Calculated properties

Calculations on MgNi2Sn in Fm-3m (r2SCAN structure) with r2SCAN+SOC yield an average Fermi velocity of 7.09 ×10⁵ m/s.
Calculations on YPt$_2$Si$_2$ in #139 (after r2SCAN structural relaxation) with r2SCAN yield an average Fermi velocity of 6.20 ×10⁵ m/s.
Calculations on Y$_5$Ru$_2$ in #15 (r2SCAN-optimized geometry with lattice parameters b < c < a) with LAK yield an average Fermi velocity of 2.23 ×10⁵ m/s.
Calculations on HfMo2 in Fd-3m (r2SCAN structure) with HSE06 yield an average Fermi velocity of 7.58 ×10⁵ m/s.